ordered WGe0.8Si1.2 (I4mm) / PET-OMat-S (machine-learned potential) / bulk elastic modulus: 194 GPa
HfTaSe2Te2 (Cm) / rVV10 / bulk elastic modulus: 36 GPa
CsRbMn2Br6 (P-6m2) / DFT (PBEsol) (remark: not the ground state) / bulk elastic modulus: 15 GPa
Sn4PtS8Se2 (Cm) / rVV10 / bulk elastic modulus: 37 GPa
Ta3In (Pm-3n) / SevenNet-0 (machine-learned potential) / bulk elastic modulus: 185 GPa
CoPt2Ni2 (R3m) / MACE-MPA-0 (machine-learned potential) / bulk elastic modulus: 221 GPa
Sr2GaNbO6 (I4/m) / DFT (PBEsol) / bulk elastic modulus: 171 GPa
Ca5Ir3O12 (P-62m) / r2SCAN meta-GGA / bulk elastic modulus: 137 GPa